When HI on the (110) surface of molybdenum precovered with 8.9 chlorine atoms per nm² (surface cell area 1.12 nm²) is calculated with RPBE//rev-vdW-DF2 (remark: the same calculation in rev-vdW-DF2 missed its lab check on clean surfaces; an adsorbed state may be short-lived; it binds differently on the clean surface), the change in adsorption energy from the clean surface (positive if weaker) is 0.45 eV.

We ran RPBE//rev-vdW-DF2 on NH3 adsorbed on a (0001) ruthenium surface already carrying 1.9 acetylacetonate groups per square nanometer (1.59 nm² cell, acac: acetylacetonate) (remark: the same calculation in rev-vdW-DF2 missed its lab check on clean surfaces; the clean surface's cell may differ in width) and found that its change in adsorption energy from the clean surface (positive if weaker) is -0.10 eV.

We ran rev-vdW-DF2 on Ni(iPr-amd)2 adsorbed on Al/Ni-terminated NiAl(110) precovered with 8.5 H per nm² (1.64 nm² cell, iPr-amd: N,N'-diisopropylacetamidinate) (remark: this method missed its lab check on clean surfaces; it binds differently on the clean surface) and found that its change in adsorption energy from the clean surface (positive if weaker) is 0.97 eV.

When HCOOH adsorbed on Rh(111) precovered with 4.0 CH3C per nm² (1.01 nm² cell) is calculated with optB88-vdW//rev-vdW-DF2 (remark: the same calculation in rev-vdW-DF2 missed its lab check on clean surfaces; an adsorbed state may be short-lived), the change in adsorption energy from the clean surface (positive if weaker) is -0.04 eV.